Compound	Symmetry	System	Functional	Density of states within about 0.2 eV of the Fermi level [states/eV per atom]
PtTaS4	P2/m	at 0.5 GPa	optB88-vdW	0.560